Ba2Ga3Ge [No. 191] was studied in OFR2 (remark: doubtful: it includes the strain energy of another functional's geometry), where its mixing energy relative to BaGa2 and BaGe2 in the P6/mmm structure equals -61.69 meV atom⁻¹.